First-principles data

Within DFT (LDA), manganese hexafluorotitanate (MnTiF6) [#225] (biaxially strained by -1.5% in the (111) plane) is found to have a magnetic moment of 0.62 Bohr magnetons per atom.
NiCo6Al [#123] was studied in WC, where its magnetic moment equals 1.17 Bohr magnetons per atom.